DFT results

compound; system; theory; remark; result
amorphous Ta₂O₅ surface with OH at an areal density of 4.7 nm⁻²; "surface Ta atom (bonded to 6 O; 3.8 Å below the adsorbate-free surface's top heavy atom) beside intact adsorbed HfCl4, surface coverage 0.79 nm⁻²"; r2SCAN ΔSCF on r2SCAN+rVV10 geometries; "its lab check passed, but had no case like this; one small patch, and a learned potential made the glass; the surface is metastable, as it has a lower form; less sure for a transition metal in a compound"; "Ta 4f7/2 chemical shift referenced to the substrate's own Ta 4f7/2 line -0.11 eV; initial-state component of the Ta 4f7/2 binding energy shift with respect to the substrate line -0.17 eV; final-state (screening) contribution to the Ta 4f7/2 binding energy shift from the substrate line 0.06 eV"
clean NiSi(010) (Pnma setting, b the shortest axis); Ta atom (bonded to 5 F, and to Ni of the surface) of intact adsorbed TaF5, surface coverage 0.89 nm⁻²; RPBE ΔSCF on r2SCAN+rVV10 geometries; "not checked against measurements; the thin slab distorts; the surface is metastable, as it has a lower form; partly dissociated, with a bond stretched by over 18%; at best metastable, as a reacted form is lower; less sure for a transition metal in a compound"; shift in Ta 4f7/2 core ionisation energy (binding energy plus adsorbate-free surface work function) relative to tantalum attached to 5 F in TaF₅ gas -4.76 eV
OH-terminated α-cristobalite SiO₂(101) bearing 4.9 single Si–OH groups per square nanometer; "Ta atom (in a molecule with no bond to the surface; bonded to 5 N) of intact adsorbed Ta(NMe2)5, surface coverage 0.61 nm⁻²"; HSE06 ΔSCF on r2SCAN+rVV10 geometries; "not checked against measurements; at best metastable, as a reacted form is lower; less sure for a transition metal in a compound"; core-level shift ΔE_B of Ta 4f7/2 referenced to Ta bonded to 5 N in isolated PDMAT molecules 0.05 eV